First-principles data

AuScBa₂O₆ (#225) by LDA => hole effective mass mh* harmonically averaged over directions 2.796 m0
Ca₂KRbAs₂ (#99) by PBEsol => ΘD (elastic) 197.5 K
Ga₅InAs₆ (#157), uniaxially strained by +3% along [112̄0] by MACE-MPA-0 (machine-learned potential) => V/N 25 Å³/atom
Ta₂Se₃ (#11), under biaxial strain of -1.2% in the (100) plane by HSE12s+SOC => DOS near EF (about ±0.2 eV) 0.280 states/eV per atom
MgB₂SeS₃ (#8), ε_biax = +2.25% in the (100) plane, all other strains zero by LDA => E(ε) − E(0) 6.552 meV/atom, average in-plane stress (tensile positive) 2.745 GPa
MgCdZn4O6 (P3m1) by r2SCAN (remark: without LO-TO splitting) => highest Γ-point phonon frequency 620 cm⁻¹
In₈As₇Sb (#115) by PET-OMat-S+D3(BJ) (machine-learned potential) (remark: without LO-TO splitting) => highest Γ-point phonon frequency 217 cm⁻¹
Pd₂Y₂Ge (#71) by PBEsol => bulk resistivity at room temperature 56 μΩ cm
NbMoGe2 (Imm2) by r2SCAN+SOC => DOS near EF (about ±0.2 eV) 0.623 states/eV per atom, Fermi-surface average of vF 3.056 10⁵ m/s
SnGeSi (#164), under biaxial strain of +4.5% in the (0001) plane by HLE17 => DOS near EF (about ±0.2 eV) 0.062 states/eV per atom
PdNiAuSn (I-4m2) by PBEsol => ΘD (elastic) 178.0 K
BiGd₂O₂ (#139), under biaxial strain of -2% in the (001) plane by r2SCAN (remark: without LO-TO splitting) => highest Γ-point phonon frequency 535 cm⁻¹
KCsH₂S₂ (#6), under biaxial strain of -2% in the (100) plane by G0W0+BSE => binding energy of the first direct exciton 0.781 eV, first bright exciton energy EX 5.020 eV, index of refraction n at a wavelength of 589 nm accounting for electron-hole attraction 1.750
SrOCl (C2/m) by HSE06+D3 => lowest optical-branch frequency at the BZ center (negative for an imaginary mode) 86.75 cm⁻¹
Te₂SeSO₈ (#8) by HSE06 => formation energy per atom -0.9 eV atom⁻¹
TaHfSi₂CGe₃ (#8) by HSE06 => formation energy per atom 0.1 eV atom⁻¹
AgNaBeSiSe₄ (#82), uniaxially strained by -2.4% along [110] by MACE-MPA-0+D3(BJ) (machine-learned potential) => E(ε) − E(0) -0.790 meV/atom, uniaxial normal stress (compression negative) 0.132 GPa
In₂CuAgSe₄ (#82) by LDA (remark: without LO-TO splitting) => highest Γ-point phonon frequency 218 cm⁻¹
ZnLi₂I₄ (#65) by LDA => calculated direct band gap 1.904 eV
AgY₂Mg (#123) by PET-MAD-S 1.6 (machine-learned potential) => V/N 26 Å³/atom
NbW2CN2 (Amm2) by PBEsol => formation energy per atom -0.5 eV atom⁻¹
SnZrHf₂Se₈ (#12) by r2SCAN => DOS near EF (about ±0.4 eV) 0.165 states/eV per atom
In₄N₂PSb (#8) by SevenNet-l3i5 (machine-learned potential) => formation energy per atom 0.2 eV atom⁻¹
PdAgAu₆ (#65) by MS-B86bl (remark: doubtful: it includes the strain energy of another functional's geometry) => formation energy per atom -0.1 eV atom⁻¹
NiCdC₂O₆ (#148), under biaxial strain of -1% in the (0001) plane by SevenNet-0 (machine-learned potential) (remark: without LO-TO splitting) => highest Γ-point phonon frequency 1352 cm⁻¹
VOCl₂Br (#12) by GW (G0W0@r2SCAN) => calculated electronic band gap 2.5 eV
Ga₂Al₄Sb₅As (#146) by HSE06 => maximum zone-centre phonon frequency ω_max of the modelled cell 329.3 cm⁻¹, alloy formation enthalpy from the R3 parent compounds Al₂GaSb₃ and Al₂GaAs₃ 4.362 meV/atom
β-Be₃N₂, under biaxial strain of +1.2% in the (0001) plane by HSE06+BSE => binding energy of the first direct exciton 0.324 eV, first bright exciton energy EX 5.682 eV, index of refraction n at a wavelength of 589 nm accounting for electron-hole attraction 2.224
VLa₂ZnO₆ (#148) by r2SCAN => V/N 12 Å³/atom
CuLa₂Si (#47) by MACE-MPA-0 (machine-learned potential) (remark: doubtful: it relaxed to a cell whose proportions differ from the given one's by over 8%) => V/N 25 Å³/atom
HgSnS₂ (#166) by MACE-MPA-0 (machine-learned potential) => bulk modulus 19 GPa
PtPb2 (Fm-3m) by LDA => formation energy per atom -0.1 eV atom⁻¹